Computed values

With r²SCAN, we obtain for a substitutional Mn impurity at the In site (Mn$_{In}$) in L12 Ni$_{3}$In (on 1 of 8 sublattice sites) (remark: doubtful: the average over energy may be far from the value at the Fermi level itself, and can even change the other way) a spin polarization around the Fermi energy of -45.56 %.
Calculations on a free-standing 2D crystal of RhMn$_{3}$Te$_{8}$ [R$\bar{3}$m, rhombohedral] (1-layer slab) with DFT-LDA (remark: doubtful) yield a spin polarization around the Fermi energy of -32.87 %.
Calculations on a slab cut parallel to the (0001) plane of Co$_{2}$Se$_{3}$ (around 10 angstroms thick, outermost cobalt swapped out for manganese) with r²SCAN yield a spin polarization around the Fermi energy of 66.78 %.
With r2SCAN+rVV10, we obtain for the MnAu$_{4}$Ag(1 0 1) surface [P4/mmm, tetragonal] (slab thickness = 12.5 Å) (remark: not the ground state; doubtful) a spin polarization around the Fermi energy of -8.88 %.
With HSEsol, we obtain for the RhNi$_{3}$(1 1 1) surface [Pm$\bar{3}$m, cubic] (slab thickness = 8.2 Å) a spin polarization around the Fermi energy of -34.18 % and a maximum site-projected spin moment of 1.180 Bohr magnetons.
Calculations on EuZn$_{2}$Ga$_{2}$ [P4/nmm, tetragonal] with HSE yield a spin polarization around the Fermi energy of 6.46 % and a maximum site-projected spin moment of 6.932 Bohr magnetons.
With GGA-PBEsol, we obtain for the TaNb$_{2}$VN$_{4}$(11$\bar{2}$0) surface [P$\bar{6}$m2, hexagonal] (slab thickness = 5.8 Å) a spin polarization around the Fermi energy of 6.36 % and a maximum site-projected spin moment of 0.582 Bohr magnetons.
Calculations on the Zr$_{2}$CrN$_{3}$(0 1 0) surface [Immm, orthorhombic] (slab thickness = 9.0 Å) with HSE (remark: doubtful) yield a spin polarization around the Fermi energy of -9.75 %.
With r2SCAN-L, we obtain for a substitutional vanadium impurity at the Sn site in NbSnS$_{2}$Se$_{2}$ [P$\bar{3}$m1, trigonal] (on 1 of 4 sublattice sites) (remark: doubtful) a spin polarization around the Fermi energy of 24.41 % and a total magnetization of the cell of 1.614 Bohr magnetons.
Calculations on a substitutional Zn impurity at the Cr site (Zn$_{Cr}$) (site 2 of 3) in Cr$_{2}$Se$_{3}$ [P$\bar{3}$1c, trigonal] (on 1 of 16 sublattice sites) with DFT-LDA (remark: doubtful: the average over energy may be far from the value at the Fermi level itself, and can even change the other way) yield a spin polarization around the Fermi energy of 84.78 %.
Calculations on a substitutional La impurity at the Ba site (La$_{Ba}$) (6-fold site) in Ba$_{3}$Cr$_{2}$O$_{8}$ [R$\bar{3}$m, rhombohedral] (on 1 of 6 sublattice sites) with HSE yield a spin polarization around the Fermi energy of 99.99 %, a total magnetization of the cell of 5 Bohr magnetons and a maximum site-projected spin moment of 1.567 Bohr magnetons.
Calculations on a substitutional Co impurity at the Pt site (Co$_{Pt}$) (site 1 of 3) in Sr$_{2}$Pt$_{4}$Ga$_{3}$As [C222, orthorhombic] (on 1 of 12 sublattice sites) with r²SCAN yield a spin polarization around the Fermi energy of -2.31 %, a total magnetization of the cell of 1.514 Bohr magnetons and a maximum site-projected spin moment of 1.641 Bohr magnetons.
With GGA-PBEsol, we obtain for the (110) surface of CoPdNi2 [P4/mmm] (3.6 Å film) (remark: doubtful) a spin polarization around the Fermi energy of -72.92 %.
With r²SCAN, we obtain for the (101) surface of Pr2BiO2 [I4/mmm] (3.8 Å film) (remark: doubtful) a spin polarization around the Fermi energy of 22.55 %.
Calculations on L12 Fe$_{3}$Ge with BEEF-vdW (remark: doubtful) yield a spin polarization around the Fermi energy of -44.14 %.
With r²SCAN, we obtain for the neutral Co vacancy (V$_{Co}$) in Ca$_{2}$CoPtN [P4/mmm, tetragonal] (calculated in a cell of 30 atoms) (remark: doubtful) a spin polarization around the Fermi energy of -53.05 %, a total magnetization of the cell of 6.995 Bohr magnetons and a maximum site-projected spin moment of 1.825 Bohr magnetons.
With r²SCAN, we obtain for the Fe$_{2}$CoNi$_{3}$(0 1 0) surface [Cmmm, orthorhombic] (slab thickness = 5.2 Å) (remark: doubtful) a spin polarization around the Fermi energy of -72.65 %.
Calculations on a neutral Co-on-In antisite in ScCoCuIn [F-43m] (32-atom cell) with GGA-PBEsol (remark: doubtful: the cells may be in different spin or electronic states, so their differences needn't come from the stated change) yield a spin polarization around the Fermi energy of -7.75 %, a total magnetization of the cell of 2.965 Bohr magnetons and a maximum site-projected spin moment of 1.508 Bohr magnetons.
With r²SCAN, we obtain for the MnAgAl$_{2}$(1 1 0) surface [P4/mmm, tetragonal] (slab thickness = 7.9 Å) (remark: doubtful) a spin polarization around the Fermi energy of -32.23 %.
Calculations on Zr substituting for Hf in HfCoAl2 [P4/mmm] (1 in 8) with r²SCAN (remark: doubtful) yield a spin polarization around the Fermi energy of -14.70 % and a total magnetization of the cell of 6.664 Bohr magnetons.
With DFT-LDA, we obtain for a substitutional Al impurity at the Ni site (Al$_{Ni}$) in MnNiSn [F$\bar{4}$3m, cubic] (on 1 of 8 sublattice sites) a spin polarization around the Fermi energy of 10.32 %, a total magnetization of the cell of 28.14 Bohr magnetons and a maximum site-projected spin moment of 3.739 Bohr magnetons.
With GGA-PBEsol, we obtain for RhNi$_{3}$Pt [Cm, monoclinic] a spin polarization around the Fermi energy of -24.13 %, a maximum site-projected spin moment of 0.655 Bohr magnetons and a formation energy referenced to the I4/m phases of RhNi$_{4}$ and RhPt$_{4}$ of -30.48 meV/atom.
With GGA-PBEsol, we obtain for the Rb$_{3}$NiO$_{2}$(1 0 0) surface [P4$_{2}$/mnm, tetragonal] (slab thickness = 6.2 Å) (remark: doubtful) a spin polarization around the Fermi energy of -84.32 %.
Calculations on the neutral Mo vacancy (V$_{Mo}$) (next to 3 Co, 10 Mo and 1 Ti) in TiMo$_{6}$Co [C2/m, monoclinic] (calculated in a cell of 24 atoms) with r²SCAN yield a spin polarization around the Fermi energy of 7.49 %, a total magnetization of the cell of 5.513 Bohr magnetons and a maximum site-projected spin moment of 1.780 Bohr magnetons.